Computed values

1. amorphous HfO2, reaction Hf-O + H2O → Hf-OH + H-O of one molecule with one Hf-O bond, at one 1.92 Å bond picked for a low transition state and for a low product, with the attacked Hf bonded to 7 O, and the leaving O to 2 Hf at an angle of 113° to the bond: PBE0-D3(BJ) on r2SCAN+rVV10 geometries (remark: a learned potential made the glass; the attacked bond doesn't fully break) calculated transition-state band gap at Γ 6.50 eV, calculated zone-center band gap of the reacted supercell 6.49 eV
2. H-terminated 4H-SiC(11-20), neutral Sn atom on Si's site, simulation box cross-sectional area: 1.07 nm2: HSE06-D3(BJ)//r2SCAN+rVV10 (remark: its k-points omit Γ, so the gap may be too wide) calculated gap of the thin slab with its surface states (with Sn in the third atomic layer) 4.10 eV, highest occupied level of the slab (with Sn in the third atomic layer, relative to vacuum) -5.82 eV, lowest unoccupied level of the slab (with Sn in the third atomic layer, relative to vacuum) -1.72 eV, calculated gap of the thin slab with its surface states (with Sn in the fourth atomic layer) 4.10 eV, highest occupied level of the slab (with Sn in the fourth atomic layer, relative to vacuum) -5.79 eV, lowest unoccupied level of the slab (with Sn in the fourth atomic layer, relative to vacuum) -1.70 eV
3. GeAsSe [Pnna], interstitial Cu: HSE06 minimum Cu–Se interatomic distance in charge state +1 2.37 angstrom, minimum Cu–Se interatomic distance in charge state -1 2.37 angstrom
4. silanol-terminated SiO2(101) in the α-cristobalite structure, α_OH = 4.9 OH/nm² (single silanols only), reaction O-GaEt2* + H2O → O-GaEt(OH)* + C2H6 (co-reactant's ligand exchange; following O-H* + GaEt3 → O-GaEt2* + C2H6; the grafted Ga is bonded to one O and one OH of the surface), slab model with a 1.63 nm² lateral cell: RPBE//r2SCAN+rVV10 (remark: r2SCAN+rVV10 missed its lab check on barriers) surface reaction barrier from the adsorbed reactant, E_act 1.21 eV, transition state energy with respect to the isolated reactants 0.63 eV, E_b,rev referenced to the adsorbed products 1.46 eV
5. gas-phase reaction Hf(CH3O)(MeCp)2(CH3) + cyclo[NHSiH2NHSiH2] → Hf(cyclo[NSiH2NHSiH2])(MeCp)2(CH3) + CH3OH, second reactant: a molecular model of a silazane ring of two Si; surface modeled: silicon nitride: ωB97X-D3(BJ) Hf–O interatomic distance for the bond that reacts in the first reactant 1.95 angstrom, Mayer bond index for the Hf-O bond that reacts in the first reactant 1.03, q_Hirshfeld(Hf) in the first reactant 0.56 e
6. adsorbate-free CoSi2(111) cut to expose an intact Si-Co-Si sandwich layer, surface Si atom (bonded to 3 Co and 3 Si, and to O of the adsorbate; 0.1 Å below the adsorbate-free surface's top heavy atom) beside intact adsorbed HCOOH, θ = 0.91 nm⁻²: PBEsol ΔSCF on r2SCAN+rVV10 geometries (remark: its lab check passed, but had no case like this; at best metastable, as a reacted form is lower) Fermi-referenced Si 2p3/2 XPS binding energy calibrated to a single measured peak 99.86 eV, XPS chemical shift of Si 2p3/2 from the substrate component 0.28 eV
7. the gas-phase reaction Ti(OtBu)4 + H2S → Ti(OtBu)3(SH) + tBuOH: ωB97M-V//PBE0-D3(BJ) (remark: not checked against measurements; the saddle lies below the separated products; the barrier from the reactants' complex may be much higher) one-step activation enthalpy at 298 K relative to the separated reactants 35.2 kJ mol⁻¹, Δ‡G (one step, 298 K, 1 bar, from separated reactants) 87 kJ mol⁻¹, Δ‡G (one step, 500 K, 1 bar, from separated reactants) 122 kJ mol⁻¹, Δ‡G (one step, 700 K, 1 bar, from separated reactants) 156 kJ mol⁻¹
8. TiO2 glass, reaction Ti-O + HF → Ti-F + H-O of one molecule with one Ti-O bond, at one 1.79 Å bond picked for a low product, with the attacked Ti bonded to 5 O, and the leaving O to 2 Ti at an angle of 138° to the bond, before the molecule comes: r2SCAN+rVV10 (remark: a learned potential made the glass) partial charge of the attacked titanium from Bader analysis 2.27 e, Bader effective charge of the departing O atom -1.07 e
9. pristine am-InGaZnO4 surface, O atom (bonded to C) of intact adsorbed CO, θ = 0.86 nm⁻²: r2SCAN+rVV10 (remark: one small patch, and a learned potential made the glass; a bond of the surface opens) O-C bond distance 1.20 angstrom, height z (z = 0 at the top heavy atom of the adsorbate-free surface) 1.0 angstrom
10. MnP-type nickel monosilicide [Pnma, #62], arsenic atom occupying a silicon lattice site (AsSi): RPBE (remark: not checked against measurements) algebraically smallest eigenvalue of P_ij, the elastic dipole tensor (positive if the crystal expands) 3.2 eV, middle principal value of the elastic dipole tensor P_ij (positive = expands the crystal) 4.3 eV, maximum eigenvalue of the elastic dipole tensor P_ij (positive = expansive) 4.7 eV
11. pair of neutral B and Rb atoms in vacuum, in the lowest electronic state located: scalar-relativistic r2SCAN ΔE from the lowest to the next-lowest electronic configuration found at R = 0.125 Å 0.38 eV, ΔE from the lowest to the next-lowest electronic configuration found at R = 0.15 Å 0.28 eV, ΔE from the lowest to the next-lowest electronic configuration found at R = 0.2 Å 0.28 eV, ΔE from the lowest to the next-lowest electronic configuration found at R = 0.25 Å 0.20 eV, ΔE from the lowest to the next-lowest electronic configuration found at R = 0.3 Å 0.15 eV, ΔE from the lowest to the next-lowest electronic configuration found at R = 0.35 Å 0.51 eV
12. BeHfSi [P63/mmc, #194], after r2SCAN structural relaxation: LAK + Boltzmann transport with a constant mean free path (remark: not checked against measurements) orbital contribution to the transverse MR ratio (3-axis avg., B·λ = 100 T·nm) 9.3 %, orbital contribution to the transverse MR ratio (3-axis avg., B·λ = 1000 T·nm) 170 %, orbital Δρ/ρ (B ∥ I, three-axis average, Bℓ = 100 T nm) 6.2 %, orbital Δρ/ρ (B ∥ I, three-axis average, Bℓ = 1000 T nm) 64 %